First-principles data

Calculations on $\mathrm{Mo_{Ta}}$ in Ti$_{2}$TaRuAl$_{4}$ (space group Pmm2) (1 in 4) with mBEEF yield a D(E) averaged from about 0.4 eV below to about 0.4 eV above E$_{F}$ of 0.633 states/eV per atom. With SCAN+rVV10, we obtain for $\mathrm{v_{Cu}}^{0}$ (next to 10 Cu and 2 Rh) in RhCu$_{5}$ (space group R32) (24-atom cell) a D(E) averaged from about 0.4 eV below to about 0.4 eV above E$_{F}$ of 0.519 states/eV per atom. Calculations on $\mathrm{Cr_{Co}}$ in Ta$_{2}$Co (space group I4/mcm) (1 in 8) with r²SCAN yield a D(E) averaged from about 0.4 eV below to about 0.4 eV above E$_{F}$ of 0.957 states/eV per atom. Calculations on TiIrCo (space group P6$_{3}$/mmc) with SOGGA yield a D(E) averaged from about 0.4 eV below to about 0.4 eV above E$_{F}$ of 0.798 states/eV per atom. Calculations on Zr$_{2}$TiGe$_{2}$ (space group P4/mbm) with WC yield a D(E) averaged from about 0.4 eV below to about 0.4 eV above E$_{F}$ of 0.854 states/eV per atom. Calculations on $\mathrm{Cu_{Si}}$ in Ir$_{2}$Si (space group Pnma) (12.5% Cu) with r2SCAN+SOC yield a D(E) averaged from about 0.4 eV below to about 0.4 eV above E$_{F}$ of 0.511 states/eV per atom. Calculations on Hf substituting for Sc in Mg2Sc2Ag3 (space group R-3m) (1 in 8) with PBEsol yield a D(E) averaged from about 0.4 eV below to about 0.4 eV above E$_{F}$ of 0.624 states/eV per atom. With TM, we obtain for a neutral In-on-Se antisite in Zr4InC2Se (space group P-6m2) (32-atom cell) a D(E) averaged from about 0.4 eV below to about 0.4 eV above E$_{F}$ of 0.298 states/eV per atom. Calculations on Cd substituting for Zr in rock-salt ZrC (space group Fm-3m) (6.25% Cd) with MGGAC yield a D(E) averaged from about 0.4 eV below to about 0.4 eV above E$_{F}$ of 0.217 states/eV per atom. With PBEsol, we obtain for $\mathrm{Zn_{Ti}}^{0}$ (site 2 of 5) in Ti$_{12}$ZnGa$_{3}$ (space group P4/mmm) (32-atom cell) a D(E) averaged from about 0.4 eV below to about 0.4 eV above E$_{F}$ of 1.066 states/eV per atom. With r2SCAN+SOC, we obtain for $\mathrm{v_{Pd}}^{0}$ in YPtPdIn (space group P6$_{3}$mc) (32-atom cell) a D(E) averaged from about 0.4 eV below to about 0.4 eV above E$_{F}$ of 0.531 states/eV per atom. With PBEsol, we obtain for $\mathrm{Nb_{Hf}}$ in HfRhCuAl (space group F-43m) (1 in 8) a D(E) averaged from about 0.4 eV below to about 0.4 eV above E$_{F}$ of 0.573 states/eV per atom. Calculations on HfWSi (space group Pnma) with r²SCAN yield a D(E) averaged from about 0.4 eV below to about 0.4 eV above E$_{F}$ of 0.367 states/eV per atom. With MGGAC, we obtain for HfPtPd2 (space group Cmcm) a D(E) averaged from about 0.4 eV below to about 0.4 eV above E$_{F}$ of 0.266 states/eV per atom. With PBEsol, we obtain for $\mathrm{Ta_{W}}^{0}$ (site 4 of 6) in TaNbW$_{14}$ (space group Cmmm) (32-atom cell) a D(E) averaged from about 0.4 eV below to about 0.4 eV above E$_{F}$ of 0.409 states/eV per atom. Calculations on Ti$_{2}$Mo$_{2}$Se$_{7}$Te (space group Pm) with r²SCAN yield a D(E) averaged from about 0.4 eV below to about 0.4 eV above E$_{F}$ of 0.572 states/eV per atom.